Calculated properties

| formula | space group | case | method | remark | result |
|---|---|---|---|---|---|
| heavily tin-doped InP (F-43m, 1.2×10²¹ dopant atoms/cm³ on 6.25% of the phosphorus sites) | - | periodic array of neutral dopants, at the undoped r2SCAN+rVV10 lattice, no spin-orbit coupling | LAK on r2SCAN geometries | not checked against measurements; its carriers are neither clearly free nor bound; the valence band edge is ill-defined | computed mean position of the Sn p gap level above E<sub>VBM</sub> 0.01 eV; computed tin p gap-level bottom, from the VBM -0.21 eV; computed maximum energy of the Sn p level in the gap above the VBM 0.27 eV; occupation of the Sn p level between the VBM and CBM 98 %; Sn share of the in-gap Sn p level 30 % |
| zinc-blende InP | F-43m | Cd on In's site next to P on In's site, charge -1, C1 symmetry, local vibrational mode: the 9th highest of 10, in a phonon gap | r2SCAN meta-GGA | its lab check passed, but had no case like this | harmonic frequency 213 cm^-1 |
| gas-phase conversion of Sc(NH<sub>2</sub>)Br<sub>2</sub> to Sc(NH<sub>2</sub>)<sub>2</sub>Br via protonolysis by NH<sub>3</sub> with release of HBr | - | - | CCSD(T)//ωB97X-D3(BJ) | the same calculation in ωB97M-V missed its lab check on transition metals' reaction enthalpies | enthalpy change from reactants to products at 298 K 108.3 kJ mol⁻¹ |
| Rh(Me-amd)(CO)2 adsorbed on Rh(111) precovered with 6.4 CH3 per nm² | - | 1.57 nm² cell, Me-amd: N,N'-dimethylacetamidinate | rev-vdW-DF2 | - | total net Bader charge summed over the adsorbate atoms -0.29 e; adsorbate-induced work function change -0.44 eV; highest-frequency harmonic mode of the adsorbate 3053 cm^-1 |
| Mg_5 adsorbed on a 2D h-BN monolayer | - | unreacted with the surface | rev-vdW-DF2 | the same calculation in r2SCAN+rVV10 missed its lab check; a larger cell may hold a lower, longer shape | heaped or upright form energy, taken relative to the flat-lying form -0.36 eV |
| ZrN | #225 | under a constant hydrostatic tension of 2 GPa, in shear on (110) along [1-10], other stresses relaxed, stress and strain counted from the hydrostatic state | r2SCAN meta-GGA | not checked against measurements; in r2SCAN an instability sets in before the peak | ideal shear strength τ<sub>max</sub> (first peak of true stress vs. strain) 25.0 GPa; shear strain (engineering) at peak stress 17.5 % |
| pristine (0001) facet of β-phase Si<sub>3</sub>N<sub>4</sub> | - | surface N atom (bonded to 2 Si, and to C of the adsorbate; 0.2 Å below the adsorbate-free surface's top heavy atom) beside intact adsorbed HCOOH, coverage 0.67 per nm² | r2SCAN on r2SCAN+rVV10 geometries | the surface is metastable, as it has a lower form; at best metastable, as a reacted form is lower | net Bader charge of the nitrogen atom in the ground state -1.92 e; net Bader charge of the core-ionized nitrogen atom, core-hole charge included -1.52 e |
| N(SiH3)3 (TSA) adsorbed on clean nickel (111) | - | coverage 1.20 per nm², intact | vdW-DF2 | at best metastable, as a reacted form is lower in r2SCAN+rVV10 | shortest interfacial Si-Ni bond, adsorbate Si to substrate Ni 2.35 Å |
| amorphous 2:1:3 indium-gallium-zinc oxide | - | 11 O atoms (those within 4 Å of the defect) at an O vacancy holding one H (charge +1; as H on metal; the missing O was bonded to 3 In and 1 Zn; nearest metals In at 2.0 Å, In at 2.1 Å, Zn at 2.5 Å, In at 2.6 Å and Zn at 3.2 Å) | r2SCAN meta-GGA | not checked against measurements; a learned potential made the glass; without the cell's charged background, about 0.2 eV higher per unit of positive charge | mean O 1s binding energy shift in the initial-state approximation, relative to the same atoms without the defect 0.22 eV |
| wurtzite GaN | P63mc | Be on Ga's site next to Fe on Ga's site, charge -1, spin 5/2, about C1 symmetry, nucleus: Ga with 4 N at 1.95 Å, 3.17 Å from the atom with the most spin | HSE06 hybrid DFT | the isotropic part lacks core polarization | isotropic hyperfine parameter a(⁶⁹Ga) 6.39 MHz; b(⁶⁹Ga) (axial hf term, A∥ = a + 2b) 0.94 MHz |
| glassy HfO<sub>2</sub> | - | reaction Hf-O + H2S → Hf-SH + H-O of one molecule with one Hf-O bond, at one 2.12 Å bond picked for a low transition state, with the attacked Hf bonded to 7 O, and the leaving O to 3 Hf at angles of 103° and 141° to the bond | r2SCAN+rVV10 | a learned potential made the glass; other bonds change too | ZPE correction to the energy of the unreacted molecule next to the bond (relative to the free gas and bare glass) 0.10 eV |
| N vacancy near the SiO<sub>2</sub>/polar-Al<sub>0.25</sub>Ga<sub>0.75</sub>N interfaces | - | 0.7 Å into the Al0.25Ga0.75N from interface 2, the N face, (000-1), of Al0.25Ga0.75N against SiO2, total charge +1, reaction: among the atoms of the N vacancy + H2, a step that breaks Al-H, Ga-H, Ga-H and Si-H and forms Al-H, Ga-H, Ga-H and Si-H | HSE06 hybrid DFT | one path at one site in one model; a more direct path may be much lower; not checked against measurements | barrier for the forward reaction 2.74 eV; energy of the transition state relative to the final state 2.74 eV |
| low-density amorphous InGaZnO<sub>4</sub> (5.53 g/cm³) | - | O atom (bonded to 1 Ga and 2 Zn; to 1 In, 1 Ga and 2 Zn without the defect; 2.76 Å from the defect) at an O vacancy with one H 2.7 Å away (charge -1; as H on metal; the missing O was bonded to 1 Ga and 2 Zn; the metals nearest to the vacant site are Ga at 1.4 Å, Zn at 1.8 Å, Ga at 2.9 Å, Zn at 3.4 Å and Ga at 3.7 Å) | LAK on r2SCAN geometries | such values missed their lab check; a learned potential made the glass; metals trap two of the electrons, and in HSE06 such forms are almost never as stable as charge +1 | ¹⁷O quadrupolar coupling constant C_Q 4.66 MHz |
| interstitial O near the interface of SiO<sub>2</sub> on Si<sub>0.5</sub>Ge<sub>0.5</sub>(001) strained to Si | - | 3.7 Å into the amorphous SiO2 from interface 2, bonded to 1 O + 1 Si at charge 0, bonded to 2 Si at charge -2 | HSE06 hybrid DFT | one site in one model; one charge is only metastable; not converged with the cell's size; its depth differs with its charge; this method missed its lab check; includes rebonding | total mass-weighted displacement, 0/-2 16.2 amu^½ Å |
| amorphous 1:3:6 indium-gallium-zinc oxide | - | Zn atom (bonded to 4 O; 2.65 Å from the defect) at interstitial H (charge -1; as a hydroxyl; nearest metals Zn at 2.6 Å, Zn at 2.6 Å, Zn at 2.6 Å, Ga at 2.7 Å and Zn at 2.7 Å) | LAK on r2SCAN geometries | such values missed their lab check; a learned potential made the glass; metals trap two of the electrons, and in HSE06 such forms are almost never as stable as charge +1; includes a lasting rearrangement of the glass; the sign means little, as η is near 1 | ⁶⁷Zn C_Q 22.2 MHz |
| gaseous CHF2CF2CHF2 | - | name: 1,1,2,2,3,3-hexafluoropropane | G0W0@ωB97X-D3(BJ)//ωB97X-D3(BJ) | not checked against measurements | binding energy of the occupied level numbered 9 from the HOMO, degenerate sets counted once 20.1 eV; binding energy of the occupied level numbered 10 from the HOMO, degenerate sets counted once 20.6 eV; binding energy of the occupied level numbered 11 from the HOMO, degenerate sets counted once 21.0 eV; binding energy of the occupied level numbered 12 from the HOMO, degenerate sets counted once 22.7 eV; binding energy of the occupied level numbered 13 from the HOMO, degenerate sets counted once 24.6 eV; binding energy of the occupied level numbered 14 from the HOMO, degenerate sets counted once 26.7 eV |